Simulation summary

RuNb3O8 (space group #71) by r2SCAN meta-GGA -> formation energy -2.52 eV per atom
HfWC2 (space group #123) by DFT (PBE) -> formation energy -0.40 eV per atom